Calculated properties

ordered GaTe0.25Se0.75 (Cm, #8), window: 700 1400 by r²SCAN+rVV10 → absolute Raman efficiency of the dominant line in the 700–1400 cm⁻¹ window 0.0 10⁻⁹ per cm and steradian, Raman efficiency summed over all non-longitudinal modes between 700 and 1400 cm⁻¹ 0.0 10⁻⁹ per cm and steradian, maximum zone-center phonon frequency without the nonanalytic correction 302 cm⁻¹